Q: What does HSE06 give for oxygen vacancy occupied by one hydrogen atom in amorphous InGaZnO4 (quench rate 270 K/ps) (mean over 4 sites with 2 In + 1 Ga around the site) (remark: a learned potential made the glass; not checked against measurements; leaves out levels buried in the valence band; some of its traps are shallow in r2SCAN, and may ionise in a larger cell)?
A: The filled Kohn-Sham defect level relative to the conduction band minimum (charge -1) is -0.67 eV.